{"compound": "SiO₂ (silica)", "space_group": "No. 122", "system": "temperature: 600", "method": "Boltzmann equation in PET-MAD, on a structure that the potential relaxed and DFT didn't", "mean lattice thermal conductivity at 600 K by the Boltzmann equation in a learned potential [W/(m K)]": 6.43, "lattice thermal conductivity in its best direction at 600 K by the Boltzmann equation in a learned potential [W/(m K)]": 6.87, "lattice thermal conductivity in its worst direction at 600 K by the Boltzmann equation in a learned potential [W/(m K)]": 5.54, "ratio of the best direction's lattice thermal conductivity to the worst's at 600 K by the Boltzmann equation in a learned potential": 1.24, "mean lattice thermal conductivity with one isotope of each element at 600 K by the Boltzmann equation in a learned potential [W/(m K)]": 6.44, "mean width of the phonons, as a share of their frequency, at 600 K by the Boltzmann equation in a learned potential [%]": 4.50}
{"compound": "andalusite (Al₂SiO₅)", "system": "temperature: 600", "method": "Boltzmann equation in PET-MAD, on a structure that the potential relaxed and DFT didn't", "mean lattice thermal conductivity at 600 K by the Boltzmann equation in a learned potential [W/(m K)]": 5.18, "lattice thermal conductivity in its best direction at 600 K by the Boltzmann equation in a learned potential [W/(m K)]": 6.32, "lattice thermal conductivity in its worst direction at 600 K by the Boltzmann equation in a learned potential [W/(m K)]": 3.87, "ratio of the best direction's lattice thermal conductivity to the worst's at 600 K by the Boltzmann equation in a learned potential": 1.63, "mean lattice thermal conductivity with one isotope of each element at 600 K by the Boltzmann equation in a learned potential [W/(m K)]": 5.18, "mean width of the phonons, as a share of their frequency, at 600 K by the Boltzmann equation in a learned potential [%]": 3.84}